Calculated properties

With r2SCAN, we obtain for Mo2SSeTe2 (R3m) (remark: doubtful: it includes the strain energy of another functional's geometry) a ΔEf of -0.5 eV per atom.

With HSE06, we obtain for CdGa4P4S (R3m, no. 160) a ΔEf of -0.5 eV per atom.

With LAK, we obtain for CdZn3S3Se (Amm2, no. 38) a ΔEf of -1.0 eV per atom.

Calculations on RuW3Ni2Ag2Al8 (Fmmm, no. 69) with PBEsol yield a ΔEf of -0.2 eV per atom.

With r2SCAN, we obtain for Ge4Sn2S3Te3 (P3m1) a ΔEf of -0.1 eV per atom.

Calculations on Hf3InO (Cmcm) with PBEsol yield a ΔEf of -1.2 eV per atom.

Calculations on PtTi (Pnma, no. 62) with PET-OMAD-S (machine-learned potential) yield a ΔEf of -0.9 eV per atom.

Calculations on Ni5TlP (P4/mmm, no. 123) with r2SCAN+rVV10 yield a ΔEf of -0.2 eV per atom.

Calculations on NbPSe (P4/nmm, no. 129) with PBEsol yield a ΔEf of -0.7 eV per atom.

Calculations on TiSn3SSe7 (Pm, no. 6) with HSE06+D3(BJ) (remark: doubtful: it includes the strain energy of another functional's geometry) yield a ΔEf of -0.6 eV per atom.

Calculations on HgZnSe2 (Cm, no. 8) (Cm order with 54% unlike pairs) with MS1 (remark: doubtful: it includes the strain energy of another functional's geometry) yield a ΔEf of -0.4 eV per atom.

Calculations on ScYAsSb (R3m) with HSE06 yield a ΔEf of -1.5 eV per atom.

With rev-vdW-DF2, we obtain for GaAs5 (Cc, no. 9) a ΔEf of 0.1 eV per atom.

With r2SCAN+SOC, we obtain for C10H10At2N2Pd (C2/m, no. 12) (remark: doubtful: it includes the strain energy of another functional's geometry) a ΔEf of -0.1 eV per atom.

Calculations on Hg3ZnS4 (Amm2, no. 38) (Imm2 order) with HSE06 yield a ΔEf of -0.4 eV per atom.

With HSE06, we obtain for Ag2CuSnSe4 (I-4, no. 82) (remark: doubtful: it includes the strain energy of another functional's geometry) a ΔEf of -0.3 eV per atom.

Calculations on V4WIn3 (P4/mmm, no. 123) with PBEsol yield a ΔEf of 0.2 eV per atom.

With LDA, we obtain for Pd3TeSSe4 (P3m1, no. 156) a ΔEf of -0.4 eV per atom.

With PBEsol, we obtain for BaNiGe3 (I4mm, no. 107) a ΔEf of -0.5 eV per atom.

Calculations on Zr4PSe5 (C2/m, no. 12) with r2SCAN+D3(BJ)-ATM+SOC (remark: doubtful: it includes the strain energy of another functional's geometry) yield a ΔEf of -1.6 eV per atom.

Calculations on Y4Hf3Ti3O18 (Cm, no. 8) with PBEsol yield a ΔEf of -3.4 eV per atom.

With r2SCAN, we obtain for BiSeO (I4/mmm) a ΔEf of -0.8 eV per atom.

With r2SCAN, we obtain for LaGa3 (I4/mmm, no. 139) a ΔEf of -0.5 eV per atom.

Calculations on NbSi (Cmmm) with rSCAN (remark: doubtful: it includes the strain energy of another functional's geometry) yield a ΔEf of -0.3 eV per atom.